Simulation summary

- amorphous InGaZnO₄ cooled from the melt at 3 K/ps, O atom (bonded to 1 In, 1 Ga and 1 Zn; 2.95 Å from the defect) at interstitial H (charge -1; as H on metal; nearest metals Zn at 1.6 Å, Zn at 1.8 Å, Ga at 3.0 Å, Zn at 3.4 Å and Zn at 3.4 Å): r2SCAN (remark: such values missed their lab check; a learned potential made the glass; usually not the lowest form at this charge; includes a lasting rearrangement of the glass) ¹⁷O quadrupolar coupling constant C_Q 5.62 MHz, EFG asymmetry parameter η 0.28